First-principles data

When Pb₂K₂Se₃ in C2/c, #15 is calculated with r2SCAN+rVV10, the magnetic moment is 0.00 μB/atom.